We ran r2SCAN+rVV10 on Hf3PtS3Se5 (No. 156) and found that its volume is 23 Å³ per atom.
When ScInS3 (P21/m) is calculated with optB88-vdW, the calculated band gap is 1.5 eV.